Calculated properties

| Formula | Symmetry | Theory | Cohesive energy including spin-orbit coupling [eV/atom] | measured |
|---|---|---|---|---|
| Li$_{2}$MgHfS$_{4}$ | I$\bar{4}$m2, no. 119 | r2SCAN | 4.50 | - |
| ordered Hf$_{0.5}$Ti$_{0.5}$FeCoAl | P$\bar{4}$m2, no. 115 | r2SCAN | 4.95 | - |
| WC-type TaN | - | r2SCAN | 7.48 | TaN (hexagonal, P-62m): cohesive energy = 7.8 eV per atom (atomization enthalpy at 298 K, thermochemical cycle) |
| CaHf(PO$_{4}$)$_{2}$ | C2/m, no. 12 | r2SCAN | 6.18 | - |
| Na$_{2}$MgHfS$_{4}$ | P2/m, no. 10 | r2SCAN | 4.40 | - |
| Ti$_{3}$Ir$_{3}$Al$_{2}$ | R3m, no. 160 | r2SCAN | 5.99 | - |
| CrW$_{3}$O$_{12}$ | P1, no. 1 | r2SCAN | 5.86 | - |
| Li$_{2}$TaN$_{2}$F | Pmmn, no. 59 | r2SCAN | 5.40 | - |
| Na$_{4}$OsN$_{3}$ | Cc, no. 9 | r2SCAN | 3.53 | - |
| RbLiHfF$_{6}$ | P$\bar{3}$1c, no. 163 | r2SCAN | 5.19 | - |
| HfNCl | R-3m | r2SCAN+rVV10 | 6.33 | - |
| OsO(PO$_{4}$) | C2/c, no. 15 | r2SCAN | 5.33 | - |
| V$_{6}$WRu | Amm2, no. 38 | r2SCAN | 5.38 | - |
| K$_{2}$Ca$_{2}$WO$_{6}$ | C2/m, no. 12 | r2SCAN | 5.40 | - |
| KTaV$_{2}$O$_{8}$ | Pnma, no. 62 | r2SCAN | 6.08 | - |
| Li$_{4}$OsO$_{5}$ | I4/m, no. 87 | r2SCAN | 4.65 | - |
| La$_{7}$Nb$_{3}$W$_{4}$O$_{30}$ | P$\bar{1}$, no. 2 | r2SCAN | 6.86 | - |
| Ca$_{2}$YOsO$_{6}$ | P2$_{1}$/c, no. 14 | r2SCAN | 6.06 | - |
| K2NaIrF6 | Fm-3m | r2SCAN | 3.99 | - |
| CaPtZn4 | F-43m | r2SCAN | 2.64 | - |
| Mg$_{3}$Hf$_{2}$ZrN$_{6}$ | C2/m, no. 12 | r2SCAN | 5.93 | - |
| Os$_{2}$O$_{3}$F$_{7}$ | P2$_{1}$/c, no. 14 | r2SCAN+rVV10 | 4.28 | - |
| KOsO4 | I41/a | r2SCAN | 4.74 | - |
| YTi$_{2}$TaO$_{8}$ | C2/m, no. 12 | r2SCAN | 6.98 | - |